NbSSe in #186, nanosheet, thickness of 2 layers by PW91 (remark: doubtful) -> work function 5.89 eV
SrCaNi4As4 in C2/m, (010) surface, 8.2 Å film by WC -> density of states within about 0.2 eV of the Fermi level 0.581 states/eV per atom
C₈HfSi₇ in #6, neutral missing C atom (v_C) (site 7 of 8), simulation box of 32 atoms by PBEsol (remark: doubtful: the moment doesn't fit the electron count, so bands are partly filled on this k-mesh) -> net spin moment of the cell 0.618 μB, largest spin moment on one atom 0.033 μB
NiCu4 in R-3m, (10-11) surface, 6.5 Å film by PBE -> density of states within about 0.2 eV of the Fermi level 0.596 states/eV per atom
Ge2BiSbTe2Se3 in Cm by PBEsol -> volume 27.9 Å³ per atom
AlSb in R-3m, sheet, 2 layers by LDA -> work function 4.44 eV [measured: AlSb (zincblende, F-43m): work function = 4.86 eV]
B₄NP₃ in #215 by PBE -> mean electron effective mass 0.47 electron masses
TiMo3S4Se4 in Pmm2 by r2SCAN -> density of states within about 0.4 eV of the Fermi level 0.289 states/eV per atom
MnNi₃, thin (111)-oriented layer, thickness ≈ 8 Å, Pd substituted for the outermost Ni by PBEsol -> net magnetic moment 1.17 μB per atom
MgSSeSn in #160, (112̄0) surface, 7.8 Å slab by PBE -> electron affinity 3.48 eV
Ba2TiNbO6 in Cmmm, P substituting for O (next to 2 Ti), 1 in 18 by r2SCAN -> lattice constant a 8.138 Å, lattice constant b 8.131 Å, lattice constant c 4.191 Å, mean distance from the doped site to its 2 nearest neighbours 2.283 Å, change in volume per atom 4.335 %
ordered HfSe₀.₂₅S₀.₇₅Te in #156 by LDA -> density of states within about 0.4 eV of the Fermi level 0.218 states/eV per atom
La2Pt3AuSi4 in C2, Ge substituting for Si (site 1 of 2), 1 in 12 by PBE -> density of states within about 0.4 eV of the Fermi level 0.413 states/eV per atom
FeNi₂Pt₂Y in #38 by PBEsol -> formation energy -0.49 eV per atom
rocksalt silver monochloride in #225, Au on the Ag site (Au_Ag), site fraction 1/16 by AM05 (remark: doubtful: it includes the strain energy of another functional's geometry) -> substitution energy 1.05 eV
Na3Ag2Cl5 in Immm by PET-OMat-S (machine-learned potential) (remark: without LO-TO splitting) -> highest zone-center phonon frequency 203 cm⁻¹